First-principles data

Crystal	Symmetry	Theory	Remark	Energy of mixing from CdP2 and ZnP2 in the Pna21 structure [meV/atom]
ordered Zn0.5Cd0.5P2	#7	DFT-HSE06	doubtful: it includes the strain energy of another functional's geometry	14.16